Simulation summary

Crystal	Symmetry	Functional	Result	measured
monoclinic Y₃Sc₇Rh₄	C2/m	r2SCAN	average Bader volume per Y atom 18.4 Å3; average Bader volume per Sc atom 16.3 Å3; average Bader volume per Rh atom 35.8 Å3	-
Ca2Pt6B	Fm-3m	r2SCAN	occupation n_5d per Pt atom 9.1; occupied Pt 5d band center relative to the Fermi level -2.96 eV; occupation n_2p per B atom 2.6; occupied B 2p band center relative to the Fermi level -5.15 eV	-
cubic Rb₂SnCl₆	Fm-3m	r2SCAN+rVV10 shifted to the HSE06 gap	n_∞ 1.74; optical dielectric constant 3.02; 589 nm refractive index 1.77; V-number 36; photon energy at which the direct absorption coefficient reaches 1 μm⁻¹ 4.28 eV; calculated absorption onset energy minus bandgap 0.49 eV	refractive index = 1.658 (at 589 nm)
monoclinic BiPdIn₂S₆	P2₁/m	r2SCAN+rVV10	occupied In 5s band center relative to the Fermi level -6.26 eV; occupation n_5p per In atom 1.6; occupation n_3p per S atom 4.6; occupied S 3p band center relative to the Fermi level -2.67 eV	-
GaTeBr	Cmc21	r2SCAN+rVV10	hole effective mass along the a axis 0.42 m₀; hole effective mass along the c axis 0.89 m₀; b-axis hole effective mass 2.8 m₀	-
tetragonal Mg₄Pd₃Sn₈	P-4m2	r2SCAN	real relative permittivity (n² − k²) at 633 nm -15; absorptive part ε_2 of the complex permittivity for 633 nm light 25	-
tetragonal BaAl₂Si₂	I4/mmm	r2SCAN	avg. Bader charge (Ba) 1.31 e; avg. Bader charge (Al) 1.78 e; avg. Bader charge (Si) -2.44 e	-
monoclinic Tl₂PdI₂Cl₄	C2/m	r2SCAN+rVV10	nearest-neighbour Pd–Cl distance 2.31 Å; first-neighbor distance r(I–I) 2.84 Å; nearest-neighbour Tl–Cl distance 3.22 Å	-
monoclinic Ca₆CuIn₃	P2₁/m	r2SCAN	electric field gradient V_zz at Cu 1.79 ×10²¹ V/m²; Cu quadrupolar asymmetry parameter η_Q 0.13; Cu quadrupolar coupling magnitude 9.51 MHz; frequency of the uppermost Cu NQR line 4.77 MHz	-
LaY3B24	Cmmm	r2SCAN	first-neighbor distance r(B–B) 1.62 Å; nearest-neighbour Y–B distance 2.96 Å; nearest-neighbour La–B distance 3.01 Å	-
Sc6Ni18Ge11	Immm	r2SCAN	nearest-neighbour Ni–Ge distance 2.24 Å; nearest-neighbour Sc–Ge distance 2.69 Å; nearest-neighbour Sc–Ni distance 2.69 Å	-
CsBi4F13	I-4	r2SCAN+SOC	valence-band spin-splitting energy 14 meV; conduction band spin-splitting energy 11 meV	-